Simulation summary

Crystal & Symmetry & Case & Method & Result \\
\hline
WO$_{2}$Cl$_{2}$ & Cmcm & - & r2SCAN+rVV10 & lowest optical phonon at the zone centre (negative if imaginary) 22.97 cm⁻¹ \\
Al$_{3}$NP$_{2}$ & P$\bar{4}$m2 & - & r2SCAN & formation energy -0.80 eV/atom \\
ordered Ga$_{0.8}$Al$_{0.2}$P$_{0.2}$As$_{0.8}$ & R3m & (0001) biaxial strain, ε$_{∥}$ = -2.25%, ε$_{⊥}$ = 0 & HSE06 & calculated smallest direct gap 1.858 eV; energy relative to the unstrained cell 14.37 meV/atom; mean in-plane stress, positive in tension -4.795 GPa \\
TaS & Cm & - & PBEsol & volume 15.9 Å³/atom \\
HgSnCd$_{2}$S$_{2}$Te$_{2}$ & Cm & - & PET-OMat-S (machine-learned potential) & shear modulus (Hill average) 6.27 GPa; Young's modulus (Hill average) 17.55 GPa; highest zone-centre vibration of the computed cell 249.1 cm⁻¹; Poisson's ratio (Hill average) 0.398; longitudinal speed of sound in a polycrystal 2.605 km/s; transverse speed of sound in a polycrystal 1.072 km/s \\
AlGa$_{2}$NP$_{2}$ & I$\bar{4}$m2 & - & MN15-L & mean electron effective mass 0.25 m_e \\
Mo$_{3}$As$_{2}$P & P$\bar{6}$2c & - & HSE06 & calculated band gap 0.00 eV \\
GaPd$_{3}$Mg$_{2}$ & P$\bar{3}$m1 & - & OFR2 & density of states within about 0.2 eV of the Fermi level 0.392 states/eV per atom \\